Relaxed structures from a DFT study of interstitial Ru at the 90° Shockley partial in Si (Fd-3m)

They can include metastable forms and reference structures, such as a clean host or a free molecule. Learned potentials proposed many of the starting structures, and made any amorphous part.

The defect in the dipole's cell (RuSi576, charge -2), relaxed in r2SCAN:
577
Lattice="18.8602 -18.9094 0.0129 21.0645 18.9094 -0.0214 0 0 15.3992" pbc="T T T"
Si 19.645 -16.156 0.037
Si 21.832 -15.359 0.029
Si 15.078 -12.993 0.029
Si 21.738 -13.004 0.017
Si 17.298 -12.203 0.024
Si 23.92 -12.182 0.009
Si 10.552 -9.871 0.023
Si 17.267 -9.837 0.015
Si 19.492 -9.054 0.007
Si 19.523 -6.692 0.001
Si 8.258 -5.894 0.017
Si 15.072 -5.896 0.002
Si 8.184 -3.52 0.005
Si 3.673 -2.766 0.033
Si 17.745 -0.406 -0.004
Si 7.349 2.784 0.005
Si 13.753 2.891 0.009
Si 29.377 3.408 0.027
Si 15.961 3.605 -0.006
Si 36.231 3.551 0.024
Si 29.376 5.804 0.015
Si 16.02 5.942 -0.001
Si 31.62 6.64 0.018
Si 18.23 6.714 -0.006
Si 24.874 6.661 -0.003
Si 24.896 9.029 0.001
Si 18.244 9.063 0.005
Si 13.843 9.84 0.017
Si 20.455 9.85 -0.002
Si 27.135 9.808 0.02
Si 20.413 12.207 0.008
Si 27.103 12.187 0.008
Si 15.984 12.993 0.022
Si 22.626 12.989 0.005
Si 22.527 15.348 0.012
Si 18.058 16.15 0.031
Si 34.739 -3.564 0.061
Si 30.494 -2.959 0.072
Si 3.349 -0.406 0.098
Si 36.587 -0.403 0.063
Si 1.083 0.391 0.058
Si 7.635 0.421 0.078
Si 34.32 0.377 0.1
Si 34.014 2.739 0.054
Si 13.802 12.177 0.052
Si 30.114 -0.681 0.297
Si 13.353 0.609 0.255
Si 11.141 0.612 1.253
Si 28.031 -0.46 1.54
Si 11.72 -3.431 1.806
Si 23.333 0.387 1.811
Si 10.586 2.863 1.757
Si 18.431 -12.987 1.948
Si 25.03 -12.966 1.92
Si 20.637 -12.199 1.939
Si 13.914 -9.839 1.937
Si 20.604 -9.842 1.93
Si 27.189 -9.824 1.896
Si 29.407 -9.093 1.919
Si 16.148 -9.046 1.942
Si 22.811 -9.043 1.924
Si 29.391 -6.773 1.923
Si 16.177 -6.675 1.938
Si 22.844 -6.69 1.914
Si 9.435 -6.65 1.936
Si 18.422 -5.9 1.928
Si 25.059 -5.905 1.897
Si 11.686 -5.831 1.872
Si 18.527 -3.538 1.925
Si 25.174 -3.55 1.876
Si 14.059 -2.704 1.902
Si 20.777 -2.75 1.907
Si 27.386 -2.745 1.88
Si 21.061 -0.399 1.89
Si 16.753 0.4 1.946
Si 30.557 2.618 1.927
Si 23.629 2.734 1.875
Si 4.082 2.755 1.944
Si 16.976 2.755 1.923
Si 25.92 3.446 1.887
Si 19.203 3.546 1.915
Si 6.233 3.601 1.908
Si 12.72 3.728 1.913
Si 25.998 5.828 1.903
Si 19.303 5.902 1.917
Si 32.771 5.852 1.946
Si 12.74 6.035 1.921
Si 14.953 6.745 1.923
Si 21.53 6.691 1.915
Si 8.348 6.763 1.856
Si 28.275 8.992 1.941
Si 14.949 9.075 1.935
Si 21.557 9.052 1.923
Si 23.785 9.835 1.925
Si 17.147 9.861 1.927
Si 17.1 12.207 1.937
Si 23.753 12.201 1.931
Si 19.296 12.997 1.933
Si 25.978 12.997 1.933
Si 19.192 15.349 1.94
Si 21.384 16.142 1.934
Si 21.073 18.502 1.947
Si 16.33 -16.136 1.968
Si 18.532 -15.345 1.962
Si 13.931 -12.218 1.954
Si 9.433 -9.056 1.952
Si 31.569 -5.95 2
Si 4.83 -3.545 1.96
Si 33.646 -2.759 1.997
Si 7.054 -2.714 1.963
Si 14.535 -0.376 2
Si 4.48 0.407 2.016
Si 37.702 0.41 1.954
Si 32.795 3.472 1.965
Si 28.264 6.583 1.958
Si 31.494 -3.61 2.071
Si 33.278 -0.407 2.092
Si 6.793 -0.347 2.114
Si 30.98 0.288 2.19
Ru 28.872 1.071 3.182
Si 11.236 -0.346 3.461
Si 24.43 -0.43 3.694
Si 9.475 3.678 3.692
Si 23.896 -9.852 3.846
Si 26.093 -9.064 3.825
Si 19.531 -6.696 3.846
Si 26.097 -6.735 3.828
Si 12.794 -6.635 3.828
Si 28.304 -6.003 3.835
Si 21.754 -5.905 3.837
Si 28.31 -3.689 3.831
Si 21.87 -3.55 3.82
Si 24.102 -2.77 3.796
Si 10.658 -2.653 3.753
Si 26.672 0.3 3.79
Si 20.006 0.395 3.844
Si 27.034 2.638 3.804
Si 20.29 2.747 3.833
Si 13.693 2.78 3.818
Si 22.548 3.527 3.815
Si 15.909 3.555 3.842
Si 15.997 5.909 3.845
Si 22.642 5.893 3.83
Si 9.456 6.003 3.757
Si 18.212 6.693 3.841
Si 24.895 6.659 3.827
Si 11.648 6.771 3.842
Si 18.234 9.046 3.845
Si 24.917 9.038 3.84
Si 11.64 9.09 3.847
Si 20.445 9.838 3.848
Si 19.654 -16.147 3.888
Si 21.84 -15.346 3.88
Si 15.092 -12.987 3.877
Si 21.741 -12.995 3.866
Si 17.31 -12.2 3.874
Si 23.933 -12.196 3.854
Si 10.551 -9.884 3.875
Si 17.276 -9.838 3.862
Si 19.498 -9.055 3.855
Si 12.78 -9.034 3.855
Si 15.057 -5.87 3.861
Si 8.321 -5.813 3.869
Si 34.779 -3.572 3.888
Si 15.131 -3.494 3.862
Si 8.308 -3.397 3.86
Si 3.649 -2.773 3.876
Si 17.426 -2.742 3.851
Si 3.331 -0.411 3.885
Si 17.733 -0.393 3.904
Si 36.686 -0.393 3.898
Si 1.097 0.401 3.874
Si 13.435 0.422 3.892
Si 34.46 0.417 3.908
Si 34.036 2.758 3.89
Si 7.301 2.886 3.859
Si 36.249 3.56 3.873
Si 29.389 5.71 3.885
Si 31.614 6.621 3.868
Si 13.851 9.839 3.861
Si 27.158 9.84 3.852
Si 13.822 12.168 3.884
Si 20.405 12.195 3.854
Si 27.146 12.235 3.851
Si 16.003 12.988 3.866
Si 22.615 12.981 3.853
Si 22.511 15.339 3.857
Si 18.092 16.152 3.87
Si 30.423 -2.768 4.02
Si 29.526 3.293 3.984
Si 7.703 0.595 4.13
Si 29.847 -0.525 4.59
Si 9.909 0.601 5.126
Si 27.678 -0.66 5.624
Si 10.452 2.845 5.624
Si 27.198 -9.827 5.745
Si 25.075 -3.625 5.75
Si 11.71 -3.438 5.739
Si 20.8 -2.748 5.746
Si 21.123 -0.401 5.733
Si 23.391 0.384 5.663
Si 23.66 2.739 5.73
Si 25.952 3.486 5.717
Si 12.665 3.58 5.744
Si 8.362 6.748 5.706
Si 16.328 -16.143 5.827
Si 18.53 -15.353 5.818
Si 18.428 -12.995 5.803
Si 25.029 -12.948 5.793
Si 13.958 -12.194 5.801
Si 20.633 -12.209 5.794
Si 20.593 -9.855 5.784
Si 13.927 -9.823 5.779
Si 9.433 -9.054 5.795
Si 22.797 -9.067 5.772
Si 29.402 -9.056 5.777
Si 16.161 -9.041 5.785
Si 9.433 -6.653 5.791
Si 16.189 -6.675 5.774
Si 22.814 -6.724 5.767
Si 29.395 -6.731 5.777
Si 25.019 -5.954 5.755
Si 31.595 -5.971 5.823
Si 18.434 -5.901 5.77
Si 11.68 -5.835 5.766
Si 4.813 -3.561 5.791
Si 18.547 -3.542 5.76
Si 27.277 -2.933 5.776
Si 33.703 -2.778 5.817
Si 7.023 -2.716 5.777
Si 14.019 -2.697 5.81
Si 33.456 -0.414 5.823
Si 4.313 0.401 5.841
Si 16.596 0.407 5.826
Si 37.769 0.412 5.809
Si 16.965 2.75 5.767
Si 4.085 2.767 5.794
Si 19.201 3.538 5.754
Si 6.242 3.625 5.802
Si 12.709 5.925 5.75
Si 19.302 5.9 5.762
Si 26 5.859 5.755
Si 32.806 5.895 5.796
Si 28.258 6.62 5.771
Si 14.919 6.703 5.768
Si 21.533 6.682 5.755
Si 14.933 9.045 5.78
Si 21.557 9.044 5.767
Si 28.271 9.015 5.776
Si 17.14 9.83 5.771
Si 23.785 9.823 5.766
Si 17.107 12.176 5.775
Si 23.747 12.19 5.773
Si 19.3 12.987 5.782
Si 25.97 12.983 5.773
Si 19.205 15.343 5.789
Si 21.397 16.143 5.789
Si 21.146 18.512 5.805
Si 31.562 -3.642 5.858
Si 6.523 -0.38 5.891
Si 14.272 -0.336 5.936
Si 30.758 2.693 5.933
Si 32.946 3.535 5.864
Si 31.261 0.364 6.209
Si 9.811 -0.38 7.312
Si 26.725 0.324 7.535
Si 10.405 -2.687 7.597
Si 24.43 -0.412 7.599
Si 20.01 0.394 7.643
Si 27.053 2.679 7.637
Si 9.469 3.67 7.582
Si 9.447 5.994 7.632
Si 19.656 -16.151 7.746
Si 21.841 -15.352 7.734
Si 15.085 -12.994 7.733
Si 21.747 -12.994 7.719
Si 17.303 -12.201 7.729
Si 23.931 -12.166 7.711
Si 10.553 -9.867 7.725
Si 17.269 -9.836 7.716
Si 23.903 -9.825 7.7
Si 12.788 -9.052 7.704
Si 19.493 -9.053 7.708
Si 26.11 -9.043 7.673
Si 12.817 -6.668 7.677
Si 19.521 -6.692 7.702
Si 26.128 -6.704 7.68
Si 8.256 -5.89 7.714
Si 15.073 -5.895 7.701
Si 21.746 -5.904 7.691
Si 28.346 -5.949 7.711
Si 28.388 -3.613 7.715
Si 34.799 -3.626 7.714
Si 8.181 -3.517 7.704
Si 15.174 -3.529 7.694
Si 21.85 -3.544 7.685
Si 3.675 -2.766 7.735
Si 17.449 -2.754 7.684
Si 24.08 -2.757 7.669
Si 17.762 -0.406 7.682
Si 36.731 -0.409 7.733
Si 34.521 0.364 7.728
Si 20.281 2.746 7.676
Si 7.345 2.784 7.703
Si 13.753 2.889 7.703
Si 29.364 3.429 7.724
Si 22.539 3.525 7.655
Si 15.961 3.605 7.688
Si 29.372 5.821 7.707
Si 16.021 5.942 7.691
Si 22.631 5.888 7.68
Si 31.617 6.642 7.711
Si 11.651 6.738 7.668
Si 18.231 6.715 7.688
Si 24.879 6.66 7.678
Si 24.897 9.029 7.695
Si 11.644 9.061 7.672
Si 18.245 9.064 7.699
Si 13.848 9.831 7.708
Si 20.457 9.846 7.695
Si 27.135 9.809 7.702
Si 13.818 12.165 7.735
Si 20.416 12.203 7.706
Si 27.102 12.188 7.702
Si 16.014 12.949 7.701
Si 22.627 12.987 7.703
Si 22.529 15.346 7.713
Si 18.1 16.135 7.718
Si 30.595 -2.851 7.834
Si 3.361 -0.404 7.813
Si 1.105 0.396 7.789
Si 7.627 0.42 7.78
Si 34.073 2.71 7.776
Si 36.268 3.552 7.754
Si 13.352 0.608 7.95
Si 31.161 -0.615 8.367
Si 11.14 0.611 8.948
Si 11.721 -3.427 9.504
Si 33.318 -0.603 9.478
Si 27.571 -0.437 9.537
Si 23.295 0.387 9.519
Si 10.585 2.862 9.453
Si 25.03 -12.969 9.621
Si 20.636 -12.202 9.642
Si 13.895 -9.866 9.637
Si 20.601 -9.846 9.63
Si 27.188 -9.83 9.594
Si 16.134 -9.065 9.641
Si 29.409 -9.115 9.614
Si 9.432 -9.044 9.648
Si 22.808 -9.047 9.625
Si 29.399 -6.8 9.618
Si 16.166 -6.689 9.637
Si 22.832 -6.697 9.615
Si 9.434 -6.641 9.634
Si 18.411 -5.909 9.627
Si 25.046 -5.916 9.603
Si 11.687 -5.826 9.57
Si 25.131 -3.564 9.595
Si 18.515 -3.545 9.624
Si 20.763 -2.754 9.606
Si 27.347 -2.798 9.626
Si 14.061 -2.702 9.598
Si 21.033 -0.4 9.585
Si 16.76 0.401 9.632
Si 23.628 2.735 9.584
Si 4.085 2.752 9.648
Si 16.978 2.757 9.617
Si 19.207 3.547 9.607
Si 25.928 3.48 9.58
Si 6.235 3.599 9.61
Si 12.719 3.725 9.607
Si 32.725 5.794 9.635
Si 19.303 5.905 9.615
Si 25.993 5.859 9.603
Si 12.742 6.03 9.614
Si 28.255 6.625 9.643
Si 14.956 6.738 9.617
Si 21.532 6.689 9.608
Si 8.347 6.758 9.554
Si 28.268 9.022 9.633
Si 14.955 9.065 9.627
Si 21.556 9.051 9.621
Si 23.783 9.836 9.62
Si 17.152 9.853 9.628
Si 17.107 12.197 9.641
Si 23.75 12.202 9.631
Si 19.302 12.989 9.635
Si 25.976 12.996 9.63
Si 19.198 15.34 9.646
Si 21.388 16.138 9.64
Si 16.35 -16.149 9.688
Si 18.545 -15.349 9.675
Si 18.43 -12.993 9.652
Si 13.901 -12.259 9.653
Si 31.589 -6.026 9.703
Si 4.827 -3.546 9.662
Si 33.737 -2.898 9.662
Si 7.052 -2.714 9.664
Si 14.54 -0.374 9.692
Si 4.48 0.405 9.733
Si 37.694 0.395 9.693
Si 30.382 2.648 9.709
Si 32.742 3.377 9.657
Si 21.07 18.497 9.674
Si 31.565 -3.705 9.759
Si 6.793 -0.348 9.821
Si 29.761 0.347 9.926
Si 11.241 -0.345 11.158
Si 26.484 0.356 11.418
Si 9.477 3.672 11.391
Si 23.89 -9.862 11.546
Si 26.088 -9.082 11.524
Si 26.084 -6.756 11.528
Si 19.517 -6.706 11.546
Si 12.792 -6.636 11.526
Si 28.299 -6.062 11.53
Si 21.739 -5.911 11.538
Si 28.31 -3.757 11.53
Si 21.84 -3.555 11.526
Si 24.063 -2.767 11.513
Si 10.659 -2.651 11.452
Si 24.27 -0.409 11.475
Si 34.195 0.322 11.526
Si 19.984 0.399 11.544
Si 20.278 2.75 11.532
Si 26.978 2.686 11.547
Si 13.693 2.781 11.515
Si 22.534 3.536 11.516
Si 15.909 3.555 11.538
Si 15.997 5.909 11.545
Si 22.635 5.9 11.531
Si 9.457 5.995 11.455
Si 18.212 6.695 11.543
Si 24.885 6.674 11.53
Si 11.651 6.754 11.538
Si 11.645 9.069 11.541
Si 24.912 9.051 11.541
Si 19.661 -16.154 11.597
Si 21.843 -15.351 11.585
Si 15.065 -13.019 11.574
Si 21.739 -13.001 11.567
Si 17.288 -12.221 11.572
Si 23.93 -12.204 11.555
Si 10.548 -9.877 11.569
Si 17.263 -9.855 11.561
Si 19.486 -9.066 11.554
Si 12.776 -9.036 11.552
Si 15.053 -5.872 11.56
Si 8.321 -5.81 11.569
Si 34.792 -3.603 11.62
Si 15.127 -3.495 11.561
Si 8.309 -3.395 11.559
Si 3.646 -2.777 11.582
Si 17.419 -2.743 11.551
Si 3.32 -0.417 11.6
Si 17.718 -0.392 11.601
Si 36.524 -0.417 11.566
Si 1.079 0.392 11.601
Si 13.441 0.423 11.587
Si 33.981 2.698 11.569
Si 7.304 2.882 11.559
Si 29.314 3.421 11.645
Si 36.209 3.523 11.566
Si 29.352 5.817 11.6
Si 31.607 6.628 11.563
Si 18.231 9.049 11.554
Si 13.859 9.803 11.562
Si 20.444 9.837 11.55
Si 27.153 9.851 11.554
Si 13.836 12.122 11.592
Si 20.401 12.195 11.562
Si 27.144 12.243 11.551
Si 16.006 12.963 11.579
Si 22.612 12.98 11.558
Si 22.505 15.337 11.566
Si 18.087 16.147 11.573
Si 30.441 -2.887 11.671
Si 7.712 0.592 11.832
Si 29.833 -0.632 12.066
Si 9.917 0.601 12.826
Si 27.649 -0.637 13.146
Si 10.456 2.846 13.325
Si 27.193 -9.846 13.443
Si 25.074 -3.619 13.442
Si 11.71 -3.437 13.438
Si 27.283 -2.927 13.435
Si 23.288 0.402 13.425
Si 12.669 3.579 13.446
Si 8.36 6.734 13.404
Si 16.301 -16.156 13.517
Si 18.511 -15.365 13.511
Si 18.416 -13.005 13.499
Si 25.027 -12.957 13.492
Si 13.936 -12.216 13.496
Si 20.624 -12.217 13.491
Si 20.587 -9.86 13.481
Si 13.914 -9.838 13.476
Si 9.431 -9.053 13.495
Si 16.15 -9.053 13.483
Si 22.793 -9.07 13.47
Si 29.402 -9.093 13.471
Si 29.388 -6.779 13.471
Si 9.433 -6.653 13.49
Si 16.181 -6.685 13.474
Si 22.809 -6.723 13.463
Si 25.016 -5.956 13.451
Si 31.588 -6.021 13.514
Si 18.424 -5.908 13.471
Si 11.68 -5.835 13.464
Si 31.545 -3.704 13.546
Si 4.815 -3.563 13.493
Si 18.531 -3.548 13.463
Si 20.779 -2.752 13.455
Si 33.658 -2.785 13.523
Si 7.025 -2.718 13.478
Si 14.018 -2.696 13.511
Si 21.055 -0.401 13.457
Si 4.322 0.398 13.539
Si 16.591 0.408 13.53
Si 37.625 0.385 13.503
Si 23.609 2.75 13.45
Si 30.602 2.67 13.541
Si 4.089 2.763 13.495
Si 16.957 2.751 13.466
Si 19.19 3.54 13.454
Si 25.891 3.513 13.466
Si 32.841 3.495 13.511
Si 6.244 3.619 13.503
Si 12.71 5.924 13.454
Si 19.298 5.9 13.465
Si 25.98 5.88 13.464
Si 32.776 5.871 13.489
Si 14.921 6.698 13.474
Si 21.529 6.685 13.46
Si 28.238 6.651 13.507
Si 14.934 9.04 13.494
Si 21.555 9.046 13.471
Si 28.261 9.037 13.485
Si 17.136 9.837 13.485
Si 23.784 9.825 13.471
Si 17.095 12.186 13.504
Si 23.747 12.191 13.476
Si 19.289 12.994 13.489
Si 25.97 12.982 13.478
Si 19.185 15.353 13.505
Si 21.38 16.143 13.496
Si 21.055 18.503 13.501
Si 6.53 -0.383 13.591
Si 33.271 -0.436 13.567
Si 14.269 -0.335 13.636
Si 31.023 0.329 13.77
Si 9.818 -0.38 15.012
Si 26.755 0.303 15.158
Si 10.407 -2.689 15.298
Si 24.441 -0.405 15.282
Si 27.047 2.662 15.341
Si 9.473 3.671 15.284
Si 9.448 5.993 15.334
Si 23.887 -9.846 15.398
Si 12.788 -9.053 15.403
Si 26.089 -9.079 15.369
Si 26.091 -6.753 15.374
Si 12.816 -6.669 15.375
Si 28.298 -6.03 15.389
Si 21.749 -5.903 15.391
Si 28.318 -3.724 15.385
Si 15.17 -3.531 15.395
Si 21.855 -3.543 15.382
Si 17.444 -2.756 15.39
Si 24.086 -2.75 15.365
Si 19.984 0.396 15.372
Si 20.26 2.747 15.38
Si 22.508 3.534 15.373
Si 22.624 5.894 15.387
Si 11.651 6.739 15.373
Si 11.642 9.061 15.381
